r2SCAN+rVV10 gives a single vanadium atom on the (110) face of tantalum a shortest distance to an Ta atom at the transition state of the lowest-barrier hop of 2.54 Å, a height h at the TS of the most favorable hop, above the top atom of the clean surface of 2.00 Å, a Bader charge at the saddle point of the lowest-barrier hop of 0.15 e and an abs(μ_spin) on the adatom (Hirshfeld, easiest-hop saddle) of 2.83 μB.